| compound | space group | theory | remark | result |
|---|---|---|---|---|
| film of Fm-3m K2PdCl6(110) on P42/mnm SnO2(110) | - | r2SCAN+rVV10 | - | work of separation 0.414 J/m²; shortest distance across 2.37 Å; interface dipole -0.00962 eV |
| P-43m Cu3NbSe4(100) on a F-43m GaAs(100) substrate, coincidence cell 2 | - | r2SCAN+rVV10 with HSE06 band edges | - | valence offset (film less substrate) -1.63 eV; conduction offset (film less substrate) -0.792 eV |
| Immm RbO(001) on a Pnma LaYO3(001) substrate, coincidence cell 2 | - | r2SCAN+rVV10 with HSE06 band edges | - | valence offset (film less substrate) 3.21 eV; conduction offset (film less substrate) 0.352 eV |
| Hf on amorphous SiO2 | - | r²SCAN | a learned potential made the glass | effective work function 3.71 eV; work function of the parted electrode 3.48 eV; unrelaxed work of separation 3.08 J/m² |
| Fm-3m Cu(110) on Im-3m Fe(110) | - | r2SCAN+rVV10 | - | work of separation 3.71 J/m²; shortest distance across 2.36 Å; contact potential -0.483 eV |
| Sc2CoCuSn2 | P3m1 | r²SCAN | - | magnetic moment 0.0 μB per atom |
| I4/mcm CuAl2(101)/I4/mmm K2HgO2(001) Schottky contact | - | r2SCAN+rVV10 with HSE06 band edges | this method failed a lab check: a barrier's change between two metals on one substrate | electron barrier 2.51 eV; hole barrier 0.781 eV |
| film of P4/nmm TaMoN(001) on Fm-3m BaTe(100) | - | r2SCAN+rVV10 | - | shortest distance across 2.99 Å; interface dipole 0.117 eV |
| film of Cmcm Nb2B3(010) on R-3m Ba2NF(0001) | - | r2SCAN+rVV10 | this method failed a lab check: work of separation | work of separation 1.26 J/m² |
| Pm-3m CsPbF3(100) on a Fd-3m Si(100) substrate, coincidence cell 2 | - | r2SCAN+rVV10 with HSE06 band edges | - | valence offset (film less substrate) -1.02 eV; conduction offset (film less substrate) 0.624 eV |
| NiAl(110) on Sc2O3(110) (bixbyite structure) | - | r2SCAN+rVV10 | this method failed a lab check: a work of adhesion's change between two substrates | work of separation 1.11 J/m²; work of adhesion (at most twice the metal's surface energy) 1.11 J/m²; contact angle 117 degrees |
| LiNpSb2 | P4/nmm | r²SCAN | - | formation energy -0.8 eV per atom |